DFT results

a-HfO2 on monolayer WSe2, Se atom (bonded to 3 W at 2.49 to 2.52 Å; 3.0 Å from the defect's centre; 1.7 Å into the monolayer WSe2 from the interface) at an O dangling bond (backed by two Hf) with Cl in place of the O (charge 0; 0.9 Å into the amorphous HfO2 from the interface) in a stack by r2SCAN ΔSCF on HSE06+D3(BJ) geometries (remark: atoms' shifts narrowly missed their lab check; one small model of the interface) => core-level Se 3d binding-energy shift (relative to the mean line inside the monolayer WSe2 without the defect) -0.17 eV